First-principles data

[transition-state theory on HSE06-D3(BJ)//r2SCAN+rVV10] amorphous Si3N4 with 4.3 NH2 and 4.3 NH per 100 Å² of surface, reaction [C5H7O2]* + Hf(OiPr)4 → OiPr* + [C5H7O2]Hf(OiPr)3 (Hf(OiPr)4 = tetraisopropoxohafnium) at a full inhibitor layer of acetylacetone (enol) (bound by Hacac + NH2* → C5H7O2* + NH3; 3.4 per nm²), less one molecule per cell,, 1.16 nm² cell, gas at 10 Pa (remark: not checked against measurements; crowded by its periodic images; its edge-sharing tetrahedra may be unusually reactive; one patch of a glass that a learned potential made; the slab has a lower form; with estimated vibrations): log10(k/s⁻¹) from the adsorbed state at 250 °C = -18.4
[transition-state theory on rev-vdW-DF2//r2SCAN+rVV10] bare Cu(111) slab, reaction [C4H9S]* + Hf(NEtMe)4 → NEtMe* + [C4H9S]Hf(NEtMe)3* (Hf(NEtMe)4 = tetrakis(ethylmethylamido)hafnium) at a full inhibitor layer of butanethiol (bound by BuSH → C4H9S* + ½ H2; 6.1 per nm²), 1.48 nm² cell, gas at 10 Pa (remark: not checked against measurements; a higher saddle may lie on the way; a surface atom is drawn up, over an unknown barrier; an inhibitor lifts off the surface, over an unknown barrier; from a constrained structure, not a true saddle; with estimated vibrations): log10(k/s⁻¹) from the adsorbed state at 250 °C = -7.9
[transition-state theory on rev-vdW-DF2//r2SCAN+rVV10] non-crystalline Al2O3 with 7.2 surface OH groups per square nanometer, reaction [C2H3O2]* + AlMe3 → Me* + [C2H3O2]AlMe2* (AlMe3 = trimethylaluminium) at a full inhibitor layer of acetic acid (bound by AcOH + OH* → C2H3O2* + H2O; 5.4 per nm²), 1.11 nm² cell, gas at 10 Pa (remark: not checked against measurements; from a constrained structure, not a true saddle; one patch of a glass that a learned potential made; the reference layer relaxed to a lower form; the slab has a lower form; with estimated vibrations): log10(k/s⁻¹) from the adsorbed state at 250 °C = -7.9
[transition-state theory on optB88-vdW//r2SCAN+rVV10] bare W(110) slab, reaction MoCp2H2 → MoH(C5H5)2* + H* (MoCp2H2 = bis(cyclopentadienyl)dihydridomolybdenum) at a full inhibitor layer of acetic acid (bound by AcOH → C2H3O2* + ½ H2; 7.4 per nm²), less one molecule per cell,, 1.48 nm² cell, gas at 10 Pa (remark: not checked against measurements; from a constrained structure, not a true saddle; its electronic state is in doubt; the inhibitors move aside, over an unknown barrier; with estimated vibrations): log10(k/s⁻¹) from the adsorbed state at 250 °C = -19.2
[transition-state theory on HSE06-D3(BJ)//r2SCAN+rVV10] amorphous HfO2 with 6.7 OH per nm², reaction O-[C3H9Si]* + Hf(MeCp)2Me2 → O-Hf(MeCp)2Me* + [C3H9Si]Me (Hf(MeCp)2Me2 = dimethylbis(methylcyclopentadienyl)hafnium) at a full inhibitor layer of (dimethylamino)trimethylsilane (bound by SiMe3(NMe2) + H* → SiC3H9* + C2H7N; 2.5 per nm²), 1.19 nm² cell, gas at 10 Pa (remark: not checked against measurements; from a constrained structure, not a true saddle; one patch of a glass that a learned potential made; with estimated vibrations): log10(k/s⁻¹) from the adsorbed state at 250 °C = -25.5
[transition-state theory on optB88-vdW//r2SCAN+rVV10] bare Mo(110), reaction SiH3(NiPr2) → SiH3* + NiPr2* (SiH3(NiPr2) = (diisopropylamino)silane) at a full inhibitor layer of aniline (bound by aniline → C6H6N* + ½ H2; 2.6 per nm²), 1.54 nm² cell, gas at 10 Pa (remark: not checked against measurements; from a constrained structure, not a true saddle; the inhibitors move aside, over an unknown barrier; with estimated vibrations): log10(k/s⁻¹) from the adsorbed state at 250 °C = -35.9
[transition-state theory on optB88-vdW//r2SCAN+rVV10] non-crystalline TiO2 with 4.1 surface OH groups per square nanometer, reaction [C6H6N]* + TiCl4 → Cl* + [C6H6N]TiCl3 at a full inhibitor layer of aniline (bound by aniline + OH* → C6H6N* + H2O; 2.7 per nm²), 1.46 nm² cell, gas at 10 Pa (remark: not checked against measurements; a lower path may exist; from a constrained structure, not a true saddle; one patch of a glass that a learned potential made; the products lie above the transition state; the top may be a constrained point on the way into the layer; with estimated vibrations): log10(k/s⁻¹) from the adsorbed state at 250 °C = 0.0
[transition-state theory on optB88-vdW//r2SCAN+rVV10] non-crystalline SiO2 with 4.1 surface OH groups per square nanometer, reaction [C5H13O2Si]* + Ru(tmm)(CO)3 → [C5H13O2Si]Ru(tmm)(CO)2* + CO (Ru(tmm)(CO)3 = tricarbonyl(trimethylenemethane)ruthenium) at a full inhibitor layer of trimethoxy(propyl)silane (bound by Si(nPr)(OMe)3 + H* → SiC5H13O2* + CH4O; 2.8 per nm²), less one molecule per cell,, 1.45 nm² cell, gas at 10 Pa (remark: not checked against measurements; an unconfirmed saddle; one patch of a glass that a learned potential made; the slab has a lower form; with estimated vibrations): log10(k/s⁻¹) from the adsorbed state at 250 °C = -7.7
[transition-state theory on ωB97M-V//r2SCAN+rVV10] Si0.5Ge0.5(100)(2×1) at 1 ML H coverage (one H on each dimer atom), reaction Ge-H* + aniline → Ge-NHPh* + H2, 1.22 nm² cell, gas at 10 Pa (remark: r2SCAN+rVV10 missed its lab check on sticking probabilities; from a constrained structure, not a true saddle; one random arrangement of the alloy; with estimated vibrations): log10(k/s⁻¹) from the adsorbed state at 250 °C = -10.6
[transition-state theory on optB88-vdW//r2SCAN+rVV10] hydroxylated monoclinic ZrO2(-111) facet bearing 4.5 bridging OH groups per square nanometer, reaction [C5H7O2]* + MoO2Cl2 → Cl* + [C5H7O2]MoO2Cl* at a full inhibitor layer of acetylacetone (enol) (bound by Hacac + OH* → C5H7O2* + H2O; 3.0 per nm²), less one molecule per cell,, 1.33 nm² cell, gas at 10 Pa (remark: not checked against measurements; the reference layer relaxed to a lower form; with estimated vibrations): log10(k/s⁻¹) from the adsorbed state at 400 °C = 4.7
[transition-state theory on HSE06-D3(BJ)//r2SCAN+rVV10] Si(100)-2×1:H, with a single H on every dimer atom, reaction Ru(tmm)(CO)3 → Ru(tmm)(CO)2* + CO (Ru(tmm)(CO)3 = tricarbonyl(trimethylenemethane)ruthenium) at a full inhibitor layer of butylphosphonic acid (bound by BuPO3H2 + H* → PC4H10O3* + H2; 5.1 per nm²), less one molecule per cell,, 1.18 nm² cell, gas at 10 Pa (remark: not checked against measurements; from a constrained structure, not a true saddle; with estimated vibrations): log10(k/s⁻¹) from the adsorbed state at 250 °C = -46.4
[transition-state theory on rev-vdW-DF2//r2SCAN+rVV10] bare Ru(0001) slab, reaction AlMe2(OiPr) → AlMe(OiPr)* + Me* (AlMe2(OiPr) = isopropoxodimethylaluminium) at a full inhibitor layer of acetic acid (bound by AcOH → C2H3O2* + ½ H2; 7.6 per nm²), 1.57 nm² cell, gas at 10 Pa (remark: not checked against measurements; from a constrained structure, not a true saddle; with estimated vibrations): log10(k/s⁻¹) from the adsorbed state at 250 °C = -30.6
[transition-state theory on rev-vdW-DF2//r2SCAN+rVV10] clean C54-TiSi2(001), reaction MoO2Cl2 → MoOCl2* + O* at a full inhibitor layer of ethanol (bound by EtOH → C2H5O* + H*; 5.1 per nm²), 1.57 nm² cell, gas at 10 Pa (remark: not checked against measurements; from a constrained structure, not a true saddle; the inhibitors move aside, over an unknown barrier; the slab has a lower form; the top may be a constrained point on the way into the layer; with estimated vibrations): log10(k/s⁻¹) from the adsorbed state at 400 °C = 8.2
[transition-state theory on rev-vdW-DF2//r2SCAN+rVV10] bare TiN(100), reaction [C4H9S]* + Mo(C6H6)2 → [C4H9S]Mo(C6H6)* + C6H6 at a full inhibitor layer of butanethiol (bound by BuSH → C4H9S* + ½ H2; 5.6 per nm²), less one molecule per cell,, 1.78 nm² cell, gas at 10 Pa (remark: not checked against measurements; from a constrained structure, not a true saddle; the reference layer relaxed to a lower form; with estimated vibrations): log10(k/s⁻¹) from the adsorbed state at 250 °C = -23.8
[transition-state theory on rev-vdW-DF2//r2SCAN+rVV10] native oxide of molybdenum, modeled as amorphous MoO3 with 4.1 OH per nm², reaction [C4H9O3P]H* + MoO2Cl2 → [C4H9O3P]MoO2Cl* + HCl at a full inhibitor layer of butylphosphonic acid (bound by BuPO3H2 + OH* → PC4H10O3* + H2O; 3.4 per nm²), less one molecule per cell,, 1.46 nm² cell, gas at 10 Pa (remark: not checked against measurements; a structure isn't fully relaxed; from a constrained structure, not a true saddle; one patch of a glass that a learned potential made; the reference layer relaxed to a lower form; with estimated vibrations): log10(k/s⁻¹) from the adsorbed state at 400 °C = 7.7
[transition-state theory on rev-vdW-DF2//r2SCAN+rVV10] amorphous Si2N2O with 1.7 NH2, 3.4 OH and 3.4 NH per nm², reaction O-[C3H9Si]* + MoO2Cl2 → O-MoOCl2(O[C3H9Si])* at a full inhibitor layer of (dimethylamino)trimethylsilane (bound by SiMe3(NMe2) + H* → SiC3H9* + C2H7N; 2.5 per nm²), 1.18 nm² cell, gas at 10 Pa (remark: not checked against measurements; its edge-sharing tetrahedra may be unusually reactive; one patch of a glass that a learned potential made; the slab has a lower form; with estimated vibrations): log10(k/s⁻¹) from the adsorbed state at 400 °C = -2.0